Fr2NaAgS2 (C2/m); PBEsol; volume per atom 34.1 Å³ per atom
Ba2CuAuO4 (P4/mmm); r2SCAN; lattice parameter a 3.826 Å; lattice constant c 9.218 Å